Calculated properties

We ran r2SCAN+U+rVV10 on InSnVCl6 in P312, No. 149 and found that its field gradient Vzz (V) is 6.73 ×10²¹ V/m², its field gradient's asymmetry (V) is 0.00, its quadrupole coupling size (V) is 8.46 MHz, its highest NQR line (V) is 1.81 MHz, its field gradient Vzz (Cl) is -8.49 ×10²¹ V/m² and its field gradient's asymmetry (Cl) is 0.55.
When NiSeO3 in C2/m is calculated with r2SCAN+U+rVV10, the field gradient Vzz (Ni) is 5.99 ×10²¹ V/m², the field gradient's asymmetry (Ni) is 0.61, the quadrupole coupling size (Ni) is 23.5 MHz, the highest NQR line (Ni) is 12.4 MHz, the field gradient Vzz (Se) is -37.3 ×10²¹ V/m² and the field gradient's asymmetry (Se) is 0.03.
When Hf3Zr3RhBi2 in P-62m, No. 189 is calculated with DFT (r2SCAN), the field gradient Vzz (Hf) is -13.0 ×10²¹ V/m², the field gradient's asymmetry (Hf) is 0.28, the quadrupole coupling size (Hf) is 1056 MHz, the highest NQR line (Hf) is 225 MHz, the field gradient Vzz (Zr) is 6.59 ×10²¹ V/m² and the field gradient's asymmetry (Zr) is 0.71.
When La2ZnNiO6 in R-3 is calculated with r2SCAN+U, the field gradient Vzz (La) is 5.84 ×10²¹ V/m², the field gradient's asymmetry (La) is 0.00, the quadrupole coupling size (La) is 29.1 MHz, the highest NQR line (La) is 6.23 MHz, the field gradient Vzz (Zn) is 0.60 ×10²¹ V/m² and the field gradient's asymmetry (Zn) is 0.00.
When Sr2Au4In2Ga in I4/mmm is calculated with DFT (r2SCAN), the field gradient Vzz (In) is 3.03 ×10²¹ V/m², the field gradient's asymmetry (In) is 0.00, the quadrupole coupling size (In) is 56.5 MHz, the highest NQR line (In) is 9.42 MHz, the field gradient Vzz (Ga) is 8.23 ×10²¹ V/m² and the field gradient's asymmetry (Ga) is 0.00.
We ran DFT (r2SCAN) on SrNi6Zn6 in Immm and found that its field gradient Vzz (Sr) is 1.28 ×10²¹ V/m², its field gradient's asymmetry (Sr) is 0.78, its quadrupole coupling size (Sr) is 9.45 MHz and its highest NQR line (Sr) is 1.49 MHz.
We ran DFT (r2SCAN) on BaNi2Si in Pmmn, No. 59 and found that its field gradient Vzz (Ba) is -20.7 ×10²¹ V/m², its field gradient's asymmetry (Ba) is 0.16, its quadrupole coupling size (Ba) is 118 MHz, its highest NQR line (Ba) is 59.2 MHz, its field gradient Vzz (Ni) is 5.76 ×10²¹ V/m² and its field gradient's asymmetry (Ni) is 0.23.
We ran r2SCAN+U on Ag3CuF8 in C222, No. 21 and found that its field gradient Vzz (Cu) is -21.4 ×10²¹ V/m², its field gradient's asymmetry (Cu) is 0.06, its quadrupole coupling size (Cu) is 114 MHz and its highest NQR line (Cu) is 56.9 MHz.
When C16H14Cu2I2N4S2 in P21/c is calculated with r2SCAN+rVV10, the field gradient Vzz (Cu) is 8.29 ×10²¹ V/m², the field gradient's asymmetry (Cu) is 0.85, the quadrupole coupling size (Cu) is 44.1 MHz, the highest NQR line (Cu) is 24.6 MHz, the field gradient Vzz (S) is -20.9 ×10²¹ V/m² and the field gradient's asymmetry (S) is 0.85.
When Cs3Li2GaMo4O16 in I-42d, No. 122 is calculated with DFT (r2SCAN), the field gradient Vzz (Li) is 0.017 ×10²¹ V/m², the field gradient's asymmetry (Li) is 0.73, the quadrupole coupling size (Li) is 0.016 MHz, the highest NQR line (Li) is 0.009 MHz, the field gradient Vzz (Ga) is -1.00 ×10²¹ V/m² and the field gradient's asymmetry (Ga) is 0.00.
We ran DFT (r2SCAN) on Zr4SiC2Sb in P-6m2, No. 187 and found that its field gradient Vzz (Si) is -8.28 ×10²¹ V/m², its field gradient's asymmetry (Si) is 0.00, its field gradient Vzz (C) is 0.10 ×10²¹ V/m², its field gradient's asymmetry (C) is 0.00, its field gradient Vzz (Sb) is -23.6 ×10²¹ V/m² and its field gradient's asymmetry (Sb) is 0.00.
When KH2Cl3 in C2/c, No. 15 is calculated with DFT (r2SCAN), the field gradient Vzz (K) is -0.64 ×10²¹ V/m², the field gradient's asymmetry (K) is 0.69, the quadrupole coupling size (K) is 0.926 MHz, the highest NQR line (K) is 0.498 MHz, the field gradient Vzz (H) is 1.22 ×10²¹ V/m² and the field gradient's asymmetry (H) is 0.02.
We ran DFT (r2SCAN) on ThOTe in P4/nmm and found that its field gradient Vzz (Th) is 26.2 ×10²¹ V/m², its field gradient's asymmetry (Th) is 0.00, its quadrupole coupling size (Th) is 1968 MHz, its highest NQR line (Th) is 590 MHz, its field gradient Vzz (O) is 0.163 ×10²¹ V/m² and its field gradient's asymmetry (O) is 0.00.
When LaIrAl2 in Cmcm is calculated with DFT (r2SCAN), the field gradient Vzz (La) is 14.0 ×10²¹ V/m², the field gradient's asymmetry (La) is 0.86, the quadrupole coupling size (La) is 69.5 MHz, the highest NQR line (La) is 13.7 MHz, the field gradient Vzz (Al) is 2.78 ×10²¹ V/m² and the field gradient's asymmetry (Al) is 0.02.
When VPd2 in Immm, No. 71 is calculated with DFT (r2SCAN), the field gradient Vzz (V) is 2.61 ×10²¹ V/m², the field gradient's asymmetry (V) is 0.68, the quadrupole coupling size (V) is 3.29 MHz and the highest NQR line (V) is 0.670 MHz.
We ran DFT (r2SCAN) on BaY2F8 in P4/mmm and found that its field gradient Vzz (Ba) is -19.6 ×10²¹ V/m², its field gradient's asymmetry (Ba) is 0.00, its quadrupole coupling size (Ba) is 112 MHz, its highest NQR line (Ba) is 55.8 MHz, its field gradient Vzz (Y) is 2.90 ×10²¹ V/m² and its field gradient's asymmetry (Y) is 0.52.
When ordered In0.2Ga0.8 in Fmmm, No. 69 is calculated with DFT (r2SCAN), the field gradient Vzz (In) is -1.85 ×10²¹ V/m², the field gradient's asymmetry (In) is 0.71, the quadrupole coupling size (In) is 34.5 MHz and the highest NQR line (In) is 5.51 MHz.
We ran DFT (r2SCAN) on Mg4PdGa2 in Cmmm, No. 65 and found that its field gradient Vzz (Pd) is -1.20 ×10²¹ V/m², its field gradient's asymmetry (Pd) is 0.52, its quadrupole coupling size (Pd) is 19.2 MHz, its highest NQR line (Pd) is 5.50 MHz, its field gradient Vzz (Ga) is 2.94 ×10²¹ V/m² and its field gradient's asymmetry (Ga) is 0.85.
When Ba3AlS4Br in Pnma, No. 62 is calculated with r2SCAN+rVV10, the field gradient Vzz (Al) is -1.00 ×10²¹ V/m², the field gradient's asymmetry (Al) is 0.19, the quadrupole coupling size (Al) is 3.54 MHz, the highest NQR line (Al) is 1.06 MHz, the field gradient Vzz (Br) is 4.50 ×10²¹ V/m² and the field gradient's asymmetry (Br) is 0.85.
We ran DFT (r2SCAN) on MgAg2Sb in P4/mmm, No. 123 and found that its field gradient Vzz (Sb) is 18.0 ×10²¹ V/m², its field gradient's asymmetry (Sb) is 0.00, its quadrupole coupling size (Sb) is 237 MHz and its highest NQR line (Sb) is 71.1 MHz.
We ran DFT (r2SCAN) on Rb2TlZrOF5 in I4mm, No. 107 and found that its field gradient Vzz (Zr) is -11.6 ×10²¹ V/m², its field gradient's asymmetry (Zr) is 0.00, its quadrupole coupling size (Zr) is 49.4 MHz, its highest NQR line (Zr) is 14.8 MHz, its field gradient Vzz (O) is -3.29 ×10²¹ V/m² and its field gradient's asymmetry (O) is 0.00.
We ran DFT (r2SCAN) on CaAgP in Pnma, No. 62 and found that its field gradient Vzz (Ca) is 0.83 ×10²¹ V/m², its field gradient's asymmetry (Ca) is 0.36, its quadrupole coupling size (Ca) is 0.815 MHz, its highest NQR line (Ca) is 0.172 MHz, its field gradient Vzz (Ag) is -2.66 ×10²¹ V/m² and its field gradient's asymmetry (Ag) is 0.94.
When Sr2RhPaO6 in Fm-3m, No. 225 is calculated with DFT (r2SCAN), the field gradient Vzz (Sr) is 0.00 ×10²¹ V/m², the field gradient Vzz (Rh) is 0.00 ×10²¹ V/m², the field gradient Vzz (Pa) is 0.00 ×10²¹ V/m², the field gradient Vzz (O) is 4.59 ×10²¹ V/m², the field gradient's asymmetry (O) is 0.00 and the quadrupole coupling size (O) is 2.84 MHz.
We ran r2SCAN+rVV10 on C6H22Cl4N2Sn in P-1, No. 2 and found that its field gradient Vzz (N) is 2.07 ×10²¹ V/m², its field gradient's asymmetry (N) is 0.95, its quadrupole coupling size (N) is 1.02 MHz, its highest NQR line (N) is 1.01 MHz, its field gradient Vzz (Sn) is -54.8 ×10²¹ V/m² and its field gradient's asymmetry (Sn) is 0.03.